V2Zn2C (R-3m) by PET-OMat-S (machine-learned potential) -> elastic stiffness c44 22.90 GPa, VRH Poisson's ratio 0.327, longitudinal wave velocity of the polycrystalline aggregate 5.205 km/s, polycrystalline transverse sound velocity 2.638 km/s, θ_D from the mean sound velocity 376.8 K
W4Nb3Mo (Cm), +0.75% biaxial strain in the (001) plane by r2SCAN meta-GGA -> V/N 16.6 A^3/atom
AlBN2 (No. 31), biaxially strained by +2% in the (100) plane by r2SCAN meta-GGA -> a-axis length 2.805 Å, unit cell dimension b 5.117 Å, lattice parameter c 4.608 Å, density ρ 3.304 g/cc, ⟨d_NN⟩ 1.662 Å, shortest bond length from N to its first coordination sphere 1.568 Å
HgZn4Se4Te (No. 44) by Stillinger-Weber (force field) -> V/N 24.8 A^3/atom